Simulation summary

CsKNO8I [I-4m2, #119] by LDA (remark: doubtful: the cell and its end members may not have kept one structure) → mixing enthalpy with respect to I-4m2 Cs2NO8I and I-4m2 K2NO8I -4.163 meV/atom